First-principles data

Q: What does r2SCAN+rVV10 give for CdIn6Br8 (R-3, No. 148)?
A: The electrons per atom (filled shells, Cd 4d) is 10, the band centre from the valence band top (filled shells, Cd 4d) is -8.19 eV, the electrons per atom (filled shells, In 5s) is 1.9, the band centre from the valence band top (filled shells, In 5s) is -2.45 eV, the electrons per atom (filled shells, In 5p) is 0.9 and the electrons per atom (filled shells, Br 4p) is 5.4.

Task: estimate the r2SCAN with spin–orbit coupling result for C4H3BF2LiNO4 (Pnma, No. 62).
Answer: valence spin splitting 0.00 meV, valence spin splitting coefficient α 0.00 eV Å, conduction spin splitting 0.00 meV and conduction spin splitting coefficient α 0.00 eV Å

Q: What does DFT (r2SCAN) give for CaFeRuSi2 (I-4m2, No. 119)?
A: The plasma frequency is 3.82 eV, the rms Fermi velocity is 4.86 ×10⁵ m/s, the resistivity times mean free path is 17.2 ×10⁻¹⁶ Ω m², the lowest plasma frequency is 3.59 eV, the highest plasma frequency is 3.93 eV and the resistivity times mean free path along best axis is 15.1 ×10⁻¹⁶ Ω m².

Task: estimate the r2SCAN+U result for ilmenite-type sodium manganese trichloride.
Answer: electrons per atom (filled shells, Mn 3d) 5.2, band centre from the valence band top (filled shells, Mn 3d) -2.67 eV, electrons per atom (filled shells, Cl 3p) 5.7 and band centre from the valence band top (filled shells, Cl 3p) -2.19 eV

Task: estimate the r2SCAN+rVV10 result for SbSe (Imm2, No. 44).
Answer: bulk modulus 27 GPa

Q: What does DFT (r2SCAN) give for TaNbSe3 (P21/m, No. 11)?
A: The elastic constant (C11) is 97.9 GPa, the elastic constant (C12) is 30.9 GPa, the elastic constant (C13) is 45.1 GPa, the elastic constant (C22) is 170 GPa, the elastic constant (C23) is 48.8 GPa and the elastic constant (C33) is 143 GPa.

Q: What does DFT (r2SCAN) give for La2Pt4Zn3Al (P-4m2)?
A: The mean Bader basin volume (La) is 21.2 Å³, the mean Bader basin volume (Pt) is 25.6 Å³, the mean Bader basin volume (Zn) is 13.2 Å³ and the mean Bader basin volume (Al) is 8.0 Å³.

Q: What does DFT (r2SCAN) give for Mg2CoGa3 (Cmcm)?
A: The elastic constant (C11) is 127 GPa, the elastic constant (C12) is 43.8 GPa, the elastic constant (C13) is 54.9 GPa, the elastic constant (C22) is 182 GPa, the elastic constant (C23) is 38.2 GPa and the elastic constant (C33) is 155 GPa.

Q: What does r2SCAN+rVV10 give for ordered SnSb0.8As0.2 (I4/mmm, No. 139)?
A: The band centre from the Fermi level (filled shells, Sb 5p) is -3.00 eV, the electrons per atom (filled shells, As 4s) is 1.7, the band centre from the Fermi level (filled shells, As 4s) is -10.50 eV, the electrons per atom (filled shells, As 4p) is 3.6 and the band centre from the Fermi level (filled shells, As 4p) is -2.73 eV.

Task: estimate the DFT (r2SCAN) result for KPuO4 (C2/c, No. 15).
Answer: hole mass (at 2° from c) 7.1 m_e, hole mass (along b) 9.0 m_e and hole mass (at 2° from the normal to the bc plane) 28 m_e

Q: What does DFT (r2SCAN) give for Ba2CaRuO6 (Fm-3m, No. 225)?
A: The field gradient Vzz (Ba) is 0.00 ×10²¹ V/m², the field gradient Vzz (Ca) is 0.00 ×10²¹ V/m², the field gradient Vzz (Ru) is 0.00 ×10²¹ V/m², the field gradient Vzz (O) is 3.69 ×10²¹ V/m², the field gradient's asymmetry (O) is 0.00 and the quadrupole coupling size (O) is 2.28 MHz.

Q: What does DFT (r2SCAN) give for Cd2P3I (C2/c, No. 15)?
A: The gap slope with pressure is 20.6 meV/GPa, the calculated gap slope with log volume is -1.05 eV, the calculated least direct gap slope with log volume is -1.19 eV and the hydrostatic bulk modulus is 51.2 GPa.

Task: estimate the r2SCAN+rVV10 shifted to the HSE06 gap result for SrLaAgSe3 (Pnma).
Answer: refractive index at long wavelengths 2.53, electronic permittivity 6.40, refractive index at 589 nm 2.77, birefringence at long wavelengths 0.027, birefringence at 589 nm 0.068 and onset of direct absorption at 1 per μm 2.30 eV

Task: estimate the DFT (r2SCAN) result for Nb3Mn8Al (Cm).
Answer: mean Bader basin volume (Nb) 16.1 Å³, mean Bader basin volume (Mn) 13.8 Å³ and mean Bader basin volume (Al) 12.5 Å³

Task: estimate the DFT (r2SCAN) result for V2AuAl (P4/mmm, No. 123) (remark: metallic, and in good metals electrons carry most of the heat).
Answer: bulk over shear modulus 3.01, longitudinal sound speed 4.80 km/s, transverse sound speed 2.30 km/s, mean sound speed 2.59 km/s, Debye temperature 313 K and minimum lattice thermal conductivity 0.86 W/(m K)

Q: What does DFT (r2SCAN) give for FePt2Cu2 (C2/m, No. 12)?
A: The mean Bader basin volume (Fe) is 10.0 Å³, the mean Bader basin volume (Pt) is 17.5 Å³ and the mean Bader basin volume (Cu) is 10.8 Å³.

Q: What does DFT (r2SCAN) give for Ba2Ag6Ga3 (P-62m, No. 189)?
A: The nearest neighbours (Ag–Ga) is 2.65 Å and the nearest neighbours (Ba–Ag) is 3.36 Å.

Task: estimate the DFT (r2SCAN) result for Rb3Pa3UN8 (R-3m, No. 166).
Answer: nearest neighbours (U–N) 2.20 Å, nearest neighbours (Pa–N) 2.29 Å and nearest neighbours (Rb–N) 3.14 Å

Q: What does DFT (r2SCAN) give for Ti2MnFe (P4/mmm)?
A: The site moments (Ti) is -0.50 μB, the site moments (Mn) is 1.26 μB and the site moments (Fe) is 0.84 μB.

Task: estimate the r2SCAN+U result for Bi2Fe2Al2O9 (Pbam).
Answer: sizes of spin moments (with spin-orbit coupling, Fe) 3.73 μB

Task: estimate the r2SCAN+rVV10 result for SmDyNCl3 (C2/m, No. 12).
Answer: electrons per atom (filled shells, Sm 5d) 1.5, band centre from the valence band top (filled shells, Sm 5d) -2.81 eV, electrons per atom (filled shells, Dy 5d) 1.6, band centre from the valence band top (filled shells, Dy 5d) -2.89 eV, electrons per atom (filled shells, N 2p) 4.1 and band centre from the valence band top (filled shells, N 2p) -1.09 eV

Q: What does DFT (r2SCAN) give for monoclinic Cu2SiS3 (Cc)?
A: The electron density of states mass is 1.6 m_e, the effective density of conduction states at 300 K is 5e+19 per cm³, the distance to the next conduction band is 0.99 eV, the hole mass is 0.96 m_e, the hole density of states mass is 1.2 m_e and the effective density of valence states at 300 K is 3.3e+19 per cm³.

Task: estimate the DFT (r2SCAN) result for Zr2NiP (Amm2, No. 38).
Answer: unscreened plasma energy of free electrons 3.25 eV, least unscreened plasma energy over polarisations 2.50 eV, lowest plasmon 17.87 eV, sunlight absorbed by an opaque piece 47 %, daylight through a 10 nm film 22 % and width of hyperbolic range 0.00 eV

Q: What does r2SCAN+rVV10 give for BaLaNiSe3 (Cmcm)?
A: The nearest neighbours (Ni–Se) is 2.45 Å, the nearest neighbours (La–Se) is 2.94 Å and the nearest neighbours (Ba–Se) is 3.28 Å.